P substitution for Si at the (103)[010] symmetric tilt GB in C11b-type MoSi2, area per solute atom of 0.99 nm² by GGA-PBEsol (remark: not checked against measurements) -> min E_seg vs. substitutional solute in bulk MoSi2 (E_seg < 0: segregation favored) 0.05 eV
P substituting for Mo at the coincidence interface of tetragonal MoSi2(110) with N-terminated WC-type TaN(0001), substituting on the most open Mo site, one solute atom per 0.71 nm², matched at 4:9 surface cells, rotated by 0.1°, TaN strained by 2.8% and 2.5% by r²SCAN (remark: not checked against measurements; an idealized interface, with no sites tried inside the TaN; the solute relaxes over 1 Å off that site) -> ΔE_seg from a substitutional site in bulk MoSi2 (negative = attractive) -3.99 eV